compound	symmetry	case	functional	remark	result
Si7Ge	R3	-	LDA	-	DOS within ~0.4 eV of E_F 0.109 states/eV per atom
orthorhombic Rh2Sn	Pnma, orthorhombic	-	r2SCAN	-	DOS within ~0.4 eV of E_F 0.672 states/eV per atom
monoclinic PdPtSi2	P2_1/m, monoclinic	-	r2SCAN	-	DOS within ~0.4 eV of E_F 0.229 states/eV per atom
orthorhombic ordered Hf0.25Ti0.75Si2	Amm2, orthorhombic	-	LDA	-	DOS within ~0.4 eV of E_F 0.291 states/eV per atom
PdNiSi	P31m	-	PBE	-	DOS within ~0.4 eV of E_F 0.256 states/eV per atom
tetragonal In4AsP2N	P-42m, tetragonal	-	PBEsol	doubtful	DOS within ~0.4 eV of E_F 0.085 states/eV per atom
rhombohedral YLuZn17	R3m, rhombohedral	-	LAK	-	DOS within ~0.4 eV of E_F 0.214 states/eV per atom
Fe3Co4Ni5	Pm	Au substituting for Ni (site 5 of 5), 20% Au	PBE	-	DOS within ~0.4 eV of E_F 0.807 states/eV per atom; electron spin polarization in an energy window around E_F -57.42 %; total magnetic moment per cell 17.17 μB; maximum local spin moment 2.778 μB
NbWMo2S8	Pmm2	As substituting for S (next to 1 Mo and 2 Nb), 1 in 16	rev-vdW-DF2	-	DOS within ~0.4 eV of E_F 0.324 states/eV per atom
tetragonal ordered NaZn0.25Hg0.75As	I-42m, tetragonal	-	PBEsol	doubtful	DOS within ~0.4 eV of E_F 0.137 states/eV per atom
cubic YScFe4	F-43m, cubic	neutral Y-site vacancy (VY), periodic cell with 24 atoms	LDA	-	DOS within ~0.4 eV of E_F 1.068 states/eV per atom; electron spin polarization in an energy window around E_F -17.65 %; total magnetic moment per cell 22.23 μB; maximum local spin moment 1.722 μB
rhombohedral Ga13Ge2	R-3m, rhombohedral	Cl-for-Ga substitution (ClGa) (next to 2 Ge), site fraction 1/26	r2SCAN+SOC	doubtful	DOS within ~0.4 eV of E_F 0.255 states/eV per atom
cubic ZrN	-	-	LDA	-	DOS within ~0.4 eV of E_F 0.306 states/eV per atom
tetragonal ScVSi2S2	P4mm, tetragonal	-	r2SCAN	-	DOS within ~0.4 eV of E_F 0.405 states/eV per atom
tetragonal EuGa4	I4/mmm, tetragonal	-	PBEsol	doubtful	DOS within ~0.4 eV of E_F 0.610 states/eV per atom; electron spin polarization in an energy window around E_F 58.63 %
Cd3SnTe4	P4/mmm	Bi substituting for Sn, 1 in 4	r2SCAN	doubtful	DOS within ~0.4 eV of E_F 0.142 states/eV per atom
Ru4CoNiAl6	Cmmm	neutral Co-on-Al antisite (14-fold site), 36-atom cell	PBEsol	-	DOS within ~0.4 eV of E_F 0.616 states/eV per atom; electron spin polarization in an energy window around E_F -15.81 %; total magnetic moment per cell 2.868 μB; maximum local spin moment 1.439 μB
tetragonal ordered Mg0.75Cd0.25Cu2	P-4m2, tetragonal	-	r2SCAN	-	DOS within ~0.4 eV of E_F 0.363 states/eV per atom
tetragonal NiCuAl2	P4/mmm, tetragonal	Au-for-Cu substitution (AuCu), doped with 25% gold	LDA	doubtful: the average over energy may be far from the value at the Fermi level itself, and can even change the other way	DOS within ~0.4 eV of E_F 0.251 states/eV per atom
hexagonal NiSe	P6_3/mmc, hexagonal	neutral Se-site vacancy (VSe), periodic cell with 32 atoms	r2SCAN	-	DOS within ~0.4 eV of E_F 0.704 states/eV per atom
trigonal Hf3CN2	P-3m1, trigonal	+0.8% biaxial epitaxial strain on (0001), i.e. {111} referred to the cubic parent cell	PBEsol	-	DOS within ~0.4 eV of E_F 0.265 states/eV per atom
Zr2TiPdSi4	Pm	Ga substituting for Si (site 2 of 4), 6.25% Ga	PBE	-	DOS within ~0.4 eV of E_F 0.550 states/eV per atom
D022 VAl3	I4/mmm	Ta substituting for V, 11.1% Ta	r2SCAN	-	DOS within ~0.4 eV of E_F 0.197 states/eV per atom
NbSiC2	P63mc	-	revPBE	-	DOS within ~0.4 eV of E_F 0.409 states/eV per atom